{"formula": "hydroxylated alpha-phase Al2O3 (0001) with 15.3 × 10¹⁴ bridging OH groups per cm²", "case": "Cl atom (in Cl2Ti; bonded to Ti; one of 2 alike) of the adsorbed product of the step O-H* + O-TiCl3* → (O)2TiCl2* + HCl (earlier: TiCl4 binds at O-H and loses Cl as HCl), 0.73 nm⁻² coverage", "xc": "r2SCAN+rVV10", "remark": "the product may have lower forms", "bond length d(Cl-Ti) [Å]": 2.31, "height along the surface normal, measured from the adsorbate-free slab's topmost heavy atom [Å]": 2.8}
{"formula": "clean (001)-oriented C54 TiSi2 surface", "case": "Cl atom (bonded to Ti and Si of the surface) of reacted Si2Cl6 (split into Cl2Si2 (on Si and Ti), 3 × Cl (on Ti) and Cl (on Si and Ti)), 0.64 nm⁻² coverage", "xc": "r2SCAN+rVV10", "remark": "the thin slab distorts; the surface is metastable, as it has a lower form; other products may be lower", "Cl(adsorbate)-Ti(surface) bond distance [Å]": 2.47, "Cl(adsorbate)-Si(surface) bond distance [Å]": 2.51, "height along the surface normal, measured from the adsorbate-free slab's topmost heavy atom [Å]": 2.0}
{"formula": "Mo(110), with half a layer of O in threefold hollows (2×1)", "case": "Cl atom (in Cl3Ti; bonded to Ti, and to 2 Mo of the surface) of the adsorbed product of the step TiCl4 → TiCl3* + Cl*, coverage 0.89 per nm²", "xc": "r2SCAN+rVV10", "remark": "the product may have lower forms", "bond length d(Cl-Ti) [Å]": 2.51, "shortest Cl–Mo bond length to the surface [Å]": 2.56, "d_max(Cl–Mo_surf) [Å]": 2.80, "height along the surface normal, measured from the adsorbate-free slab's topmost heavy atom [Å]": 1.2}